Y5CoHg4 (P4/mmm) by r²SCAN -> mean density of states in a window of roughly ±0.2 eV centred on EF 0.641 states/eV per atom, spin polarisation in the vicinity of the Fermi level 1.86 %, largest local spin magnetic moment μ_spin 1.632 μB
Ag4In (R-3m) by r²SCAN -> mean density of states in a window of roughly ±0.2 eV centred on EF 0.268 states/eV per atom
hexagonal TaMnPd6 (P-6m2, #187) by r²SCAN -> net magnetization 0.55 μB per atom
C14H12Ag2F6N4S4 (P-1) by DD-PBE0 -> calculated smallest valence-to-conduction band gap at the same k-point 3.837 eV
orthorhombic B3AlNP3 (Amm2, #38) by GAM -> hole eff. mass (directional harmonic avg.) 0.316 m₀
MgCdS2 (P-4m2), on the lattice of MgCdSe2 by SevenNet-0 (machine-learned potential) -> C44 25.57 GPa, Poisson's ratio (Voigt–Reuss–Hill average) 0.209, longitudinal sound velocity vl (polycrystalline) 4.255 km s⁻¹, transverse sound velocity vt of the polycrystalline aggregate 2.582 km s⁻¹, Debye temperature ΘD from the average sound velocity 278.4 K
TiNb2Al (P42/mmc), on the lattice of TiNb2Sn by PBEsol -> mean density of states in a window of roughly ±0.2 eV centred on EF 1.484 states/eV per atom
tetragonal RaAgSF (P4/nmm, #129) by r²SCAN -> volume per atom 22.4 Å³ per atom
trigonal Au2SnP2 (P-3m1, #164) by r²SCAN (remark: doubtful) -> cell parameter along the c axis 7.264 Å
Mg2Pb2S3Se (Cmm2) by HSE06 -> electron effective mass m* 0.46 m₀
trigonal PdAu2In2 (P-3m1, #164), using the CoAu2In2 cell parameters by PBEsol -> calculated electronic band gap 0.00 eV
triclinic C6H10N4O (P-1, #2), at 1 GPa by DD-RSH-CAM -> calculated smallest valence-to-conduction band gap at the same k-point 7.242 eV